First-principles data

* hexagonal Ti3Nb3Ge2Si (space group P-62m, no. 189): DFT (PBEsol) formation enthalpy -0.67 eV per atom
* Ru4Cu3O12 (space group Im-3), S substituting for O, 1 in 24: optPBE-vdW mean density of states in a window of roughly ±0.4 eV centred on EF 0.722 states/eV per atom